## β-Ga2O3 (C2/m) with P on 1.67% of the Ga sites (6.3×10²⁰ cm⁻³), periodic array of neutral dopants, site beside 4 O, at the undoped r2SCAN lattice, site symmetry m, no spin-orbit coupling
DFT (r2SCAN) results
remark: the same calculation in HSE06 missed its lab check
rise of the absorption edge (undoped host with as many electrons in rigid bands): 1.222 eV
optical effective mass (undoped host with as many electrons in rigid bands): 0.457 m_e
unscreened plasma energy (undoped host with as many electrons in rigid bands): 1.96 eV

## γ-InSe:P (R3m) with 2% of Se replaced by P (3.4 × 10^20 cm^-3), bulk layered crystal, periodic neutral dopants, site beside 3 In (lower half of its layer, along z), undoped r2SCAN+rVV10 lattice, site symmetry 3m, no SOC
TASK on r2SCAN+rVV10 geometries results
remark: the same calculation in HSE06 missed its lab check; another form is close in energy, and other methods may prefer it
rise of the absorption edge (undoped host with as many holes in rigid bands): 0.466 eV
optical effective mass (undoped host with as many holes in rigid bands): 0.526 m_e
unscreened plasma energy (undoped host with as many holes in rigid bands): 0.944 eV

## Cl-doped ZnTe (F-43m, 6.25% of Te sites substituted, 1.1×10²¹ cm⁻³), periodic impurity array (q = 0), undoped r2SCAN+rVV10 latt. params., w/o SOC
HSE06 on r2SCAN geometries results
remark: this method missed its lab check
rise of the absorption edge (undoped host with as many electrons in rigid bands): 0.815 eV
optical effective mass (undoped host with as many electrons in rigid bands): 0.276 m_e
unscreened plasma energy (undoped host with as many electrons in rigid bands): 2.35 eV

## hexagonal ZnO (P63mc) in which Bi substitutes for 1.39% of the Zn (dopant concentration 5.9×10²⁰ cm⁻³), neutral dopants arranged periodically, fixed undoped r2SCAN cell, without spin-orbit interaction
DFT (r2SCAN) results
remark: the same calculation in HSE06 missed its lab check
rise of the absorption edge (undoped host with as many electrons in rigid bands): 0.956 eV
optical effective mass (undoped host with as many electrons in rigid bands): 0.395 m_e
unscreened plasma energy (undoped host with as many electrons in rigid bands): 1.43 eV

## CdTe (F-43m) with As on 3.12% of the Te sites (4.5×10²⁰ cm⁻³), periodic array of neutral dopants, at the undoped r2SCAN+rVV10 lattice, no spin-orbit coupling
HSE06 on r2SCAN geometries results
remark: this method missed its lab check
rise of the absorption edge: 0.176 eV
optical effective mass of the holes: 0.598 m_e
unscreened plasma energy: 1.02 eV

## Zn2SnO4 (P4122) with 12.5% of the Zn sites occupied by Al (3.1×10²¹ cm⁻³), neutral impurity under periodic boundary conditions, site surrounded by 6 O, cell held at the undoped r2SCAN lattice, without spin-orbit coupling
TASK on r2SCAN geometries results
remark: the same calculation in HSE06 missed its lab check
rise of the absorption edge (undoped host with as many electrons in rigid bands): 1.800 eV
optical effective mass (undoped host with as many electrons in rigid bands): 0.619 m_e
unscreened plasma energy (undoped host with as many electrons in rigid bands): 2.62 eV

## GaSb (F-43m) with Mg on 6.25% of the Ga sites (1.1×10²¹ cm⁻³), periodic array of neutral dopants, at the undoped r2SCAN+rVV10 lattice, no spin-orbit coupling
LAK on r2SCAN geometries results
remark: the same calculation in HSE06 missed its lab check
rise of the absorption edge (undoped host with as many holes in rigid bands): 0.706 eV
optical effective mass (undoped host with as many holes in rigid bands): 0.354 m_e
unscreened plasma energy (undoped host with as many holes in rigid bands): 2.07 eV

## Cd-doped GaSb (F-43m, 6.25% of Ga sites substituted, 1.1×10²¹ cm⁻³), periodic impurity array (q = 0), undoped r2SCAN+rVV10 latt. params., w/o SOC
HSE06 on r2SCAN geometries results
remark: this method missed its lab check
rise of the absorption edge: 0.633 eV
optical effective mass of the holes: 0.352 m_e
unscreened plasma energy: 2.07 eV

## InGaZnO4 (space group R3m) doped with 1.4×10²¹ cm⁻³ Lu on 11.1% of the Zn sites, crystalline, separate Ga and Zn layers, periodic dopants (q = 0), undoped r2SCAN cell, w/o SOC
DFT (r2SCAN) results
remark: the same calculation in HSE06 missed its lab check
rise of the absorption edge (undoped host with as many electrons in rigid bands): 1.350 eV
optical effective mass (undoped host with as many electrons in rigid bands): 0.467 m_e
unscreened plasma energy (undoped host with as many electrons in rigid bands): 2.01 eV

## Se-site-doped ZnSe (F-43m) with 6.9×10²⁰ P atoms per cm³ (3.12% of that sublattice), neutral dopants arranged periodically, fixed undoped r2SCAN cell, without spin-orbit interaction
DFT (r2SCAN) results
remark: the same calculation in HSE06 missed its lab check
rise of the absorption edge (undoped host with as many holes in rigid bands): 0.272 eV
optical effective mass (undoped host with as many holes in rigid bands): 0.695 m_e
unscreened plasma energy (undoped host with as many holes in rigid bands): 1.17 eV

## rutile GeO2:Ta (P42/mnm) with Ta_Ge on 4.17% of Ge sites, 1.5×10²¹ cm⁻³, neutral dopants arranged periodically, fixed undoped r2SCAN cell, without spin-orbit interaction
DFT (r2SCAN) results
remark: the same calculation in HSE06 missed its lab check; dopant states pin the Fermi level, so the carrier count is an estimate
rise of the absorption edge (undoped host with as many electrons in rigid bands): 0.433 eV
optical effective mass (undoped host with as many electrons in rigid bands): 0.320 m_e
unscreened plasma energy (undoped host with as many electrons in rigid bands): 0.841 eV

## P-4m2 GaAlAs2 with 6.8×10²⁰ Cd atoms/cm³ occupying 6.25% of the Al positions, ordered-alloy model without spin-orbit coupling, periodic arrangement of neutral dopant atoms, undoped bulk r2SCAN cell dimensions
LAK on r2SCAN geometries results
remark: the same calculation in HSE06 missed its lab check
rise of the absorption edge (undoped host with as many holes in rigid bands): 0.220 eV
optical effective mass (undoped host with as many holes in rigid bands): 0.498 m_e
unscreened plasma energy (undoped host with as many holes in rigid bands): 1.38 eV

## Na-doped ZnSe (F-43m, 6.25% of Zn sites substituted, 1.4×10²¹ cm⁻³), neutral dopants arranged periodically, fixed undoped r2SCAN cell, without spin-orbit interaction
HSE06 on r2SCAN geometries results
remark: this method missed its lab check
rise of the absorption edge (undoped host with as many holes in rigid bands): 0.441 eV
optical effective mass (undoped host with as many holes in rigid bands): 0.693 m_e
unscreened plasma energy (undoped host with as many holes in rigid bands): 1.65 eV

## CdTe (F-43m) with Sb on 3.12% of the Te sites (4.5×10²⁰ cm⁻³), periodic array of neutral dopants, at the undoped r2SCAN+rVV10 lattice, no spin-orbit coupling
DFT (r2SCAN) results
remark: the same calculation in HSE06 missed its lab check
rise of the absorption edge: 0.133 eV

## Si_Zn-doped MgZnO2 (Pmc21) at 6.25% site fraction, 1.3×10²¹ Si/cm³, ordered-alloy model without spin-orbit coupling, periodic arrangement of neutral dopant atoms, undoped bulk r2SCAN cell dimensions
TASK on r2SCAN geometries results
remark: the same calculation in HSE06 missed its lab check
rise of the absorption edge (undoped host with as many electrons in rigid bands): 1.508 eV
optical effective mass (undoped host with as many electrons in rigid bands): 0.599 m_e
unscreened plasma energy (undoped host with as many electrons in rigid bands): 2.47 eV

## hexagonal ZnO (P63mc) in which Mo substitutes for 1.39% of the Zn (dopant concentration 5.9×10²⁰ cm⁻³), periodically repeated neutral impurity with 3m point symmetry, at the pure host's r2SCAN lattice constants, SOC not included
LAK on r2SCAN geometries results
remark: the same calculation in HSE06 missed its lab check
rise of the absorption edge (undoped host with as many electrons in rigid bands): 1.319 eV
optical effective mass (undoped host with as many electrons in rigid bands): 0.469 m_e
unscreened plasma energy (undoped host with as many electrons in rigid bands): 1.86 eV

## hexagonal ZnO (P63mc) in which Lu substitutes for 1.39% of the Zn (dopant concentration 5.9×10²⁰ cm⁻³), neutral dopants arranged periodically, fixed undoped r2SCAN cell, without spin-orbit interaction
LAK on r2SCAN geometries results
remark: the same calculation in HSE06 missed its lab check
rise of the absorption edge (undoped host with as many electrons in rigid bands): 0.923 eV
optical effective mass (undoped host with as many electrons in rigid bands): 0.398 m_e
unscreened plasma energy (undoped host with as many electrons in rigid bands): 1.43 eV

## rutile GeO2:Cl (P42/mnm) with Cl_O on 3.12% of O sites, 2.2×10²¹ cm⁻³, neutral dopants arranged periodically, fixed undoped r2SCAN cell, without spin-orbit interaction
LAK on r2SCAN geometries results
remark: the same calculation in HSE06 missed its lab check
rise of the absorption edge (undoped host with as many electrons in rigid bands): 1.848 eV
optical effective mass (undoped host with as many electrons in rigid bands): 0.553 m_e
unscreened plasma energy (undoped host with as many electrons in rigid bands): 2.36 eV

## GaSb (F-43m) with Si on 1.56% of the Sb sites (2.7×10²⁰ cm⁻³), periodic array of neutral dopants, at the undoped r2SCAN+rVV10 lattice, no spin-orbit coupling
DFT (r2SCAN) results
remark: the same calculation in HSE06 missed its lab check
rise of the absorption edge (undoped host with as many holes in rigid bands): 0.307 eV
optical effective mass (undoped host with as many holes in rigid bands): 0.304 m_e
unscreened plasma energy (undoped host with as many holes in rigid bands): 1.12 eV

## ZnSe (F-43m) with P on 1.56% of the Se sites (3.4×10²⁰ cm⁻³), periodic array of neutral dopants, at the undoped r2SCAN lattice, no spin-orbit coupling
TASK on r2SCAN geometries results
remark: the same calculation in HSE06 missed its lab check
rise of the absorption edge: 0.093 eV
optical effective mass of the holes: 0.806 m_e
unscreened plasma energy: 0.767 eV

## Sb-site-doped InSb (F-43m) with 4.5×10²⁰ C atoms per cm³ (3.12% of that sublattice), periodic impurity array (q = 0), undoped r2SCAN+rVV10 latt. params., w/o SOC
LAK on r2SCAN geometries results
remark: the same calculation in HSE06 missed its lab check
rise of the absorption edge: 0.133 eV
optical effective mass of the holes: 0.394 m_e
unscreened plasma energy: 1.26 eV

## InGaZnO4 (space group R3m) doped with 1.4×10²¹ cm⁻³ Ge on 11.1% of the Zn sites, host crystal with unmixed Ga and Zn layers at its undoped r2SCAN lattice constants, regularly spaced neutral dopants on sites with mirror symmetry only, without spin-orbit effects
HSE06 on r2SCAN geometries results
remark: this method missed its lab check
rise of the absorption edge (undoped host with as many electrons in rigid bands): 1.902 eV
optical effective mass (undoped host with as many electrons in rigid bands): 0.619 m_e
unscreened plasma energy (undoped host with as many electrons in rigid bands): 2.46 eV